[LAK on r2SCAN geometries] amorphous InGaZnO₄ quenched at 270 K/ps, In atom (bonded to 6 O; 2.75 Å from the defect) at interstitial H (charge -1; as a hydroxyl; nearest metals Ga at 2.5 Å, Zn at 2.6 Å, Zn at 2.7 Å, In at 2.7 Å and Zn at 2.8 Å) (remark: such values missed their lab check, which had only other elements; a learned potential made the glass; it may ionize in a larger cell; metals trap two of the electrons, and in HSE06 such forms are almost never as stable as charge +1; includes a lasting rearrangement of the glass): ¹¹⁵In nuclear quadrupole coupling constant (C_Q) = 202 MHz